Computed values

Formula	Symmetry	Method	Result
TiCuAl	Cmcm	DFT-r2SCAN	field gradient Vzz (Ti) 1.29 ×10²¹ V/m²; field gradient's asymmetry (Ti) 0.47; quadrupole coupling size (Ti) 7.73 MHz; highest NQR line (Ti) 1.62 MHz; field gradient Vzz (Cu) -0.31 ×10²¹ V/m²; field gradient's asymmetry (Cu) 0.57
monoclinic PbIn2Br2Cl2	No. 12	r2SCAN+rVV10	hole density of states mass 2.1 m_e; effective density of valence states at 300 K 7.5e+19 per cm³; distance to the next valence band 0.83 eV
orthorhombic CsAg2TaTe4	No. 40	r2SCAN+rVV10	electrons per atom (filled shells, Cs 5p) 6.0; band centre from the valence band top (filled shells, Cs 5p) -8.72 eV; electrons per atom (filled shells, Ag 4d) 9.8; band centre from the valence band top (filled shells, Ag 4d) -4.32 eV; electrons per atom (filled shells, Ta 5d) 4.0; band centre from the valence band top (filled shells, Ta 5d) -2.47 eV
Zr2Rh5Ge	Pbam	DFT-r2SCAN	interband ε2 (0.5 eV) 38; interband ε2 (0.75 eV) 23; interband ε2 (1 eV) 27; interband ε2 (1.25 eV) 23; interband ε2 (1.5 eV) 24; interband ε2 (2 eV) 30